Simulation summary

Compound, Symmetry, System, Method, Remark, Result
quartz (SiO₂), No. 154, "oxygen–zirconium defect pair (Oᵢ–Zr_Si), net spin 0 μB at charge 0 and 1 μB at charge -1", HSE06, a lower electronic state was found; such values missed their lab check, "lattice relaxation energy in charge state 0, starting from the relaxed structure of charge state -1 2.80 eV; HR factor, q = 0, starting at the q = -1 geometry 63; ħΩ (charge 0, 0/-1 configuration coordinate) 41 meV; ħΩ (charge -1, 0/-1 configuration coordinate) 49 meV; 0 K emission peak width (FWHM) for capture of a VBM hole by the -1 charge state 0.66 eV"
β-Si₃N₄, No. 176, "vacancy–boron defect pair (v_N–B_Si), on the N site with 3 Si neighbours at a mean 1.73 Å, net spin 0 μB at charge +2 and 1 μB at charge +1", r2SCAN, one charge is never the lowest (negative U); such values missed their lab check, "lattice relaxation energy in charge state +2, starting from the relaxed structure of charge state +1 1.68 eV; HR factor, q = +2, starting at the q = +1 geometry 55; ħΩ (charge +2, +2/+1 configuration coordinate) 28 meV; lattice relaxation energy in charge state +1, starting from the relaxed structure of charge state +2 2.22 eV; HR factor, q = +1, starting at the q = +2 geometry 57; ħΩ (charge +1, +2/+1 configuration coordinate) 36 meV"